Simulation summary

amorphous HfO2 slab terminated by 6.7 F per nm², MoCl5 adsorbed on a full inhibitor layer of (dimethylamino)trimethylsilane (bound by SiMe3(NMe2) + F* → C2H6N* + SiC3H9F; 2.5 per nm²), simulation cell cross-section 1.19 nm² by transition-state theory on r2SCAN+rVV10 (remark: not checked against measurements; one patch of a glass that a learned potential made; the slab has a lower form; with estimated vibrations) => activation energy of non-dissociative desorption at 400 °C (Arrhenius) 0.81 eV, log10(A_des / s⁻¹) for molecular desorption at 400 °C 16.5, log10 k_des (k_des in s⁻¹) for desorption of the intact molecule at 250 °C 8.7, log10 k_des (k_des in s⁻¹) for desorption of the intact molecule at 400 °C 10.5, log10 k_des (k_des in s⁻¹) for desorption of the intact molecule at 550 °C 11.6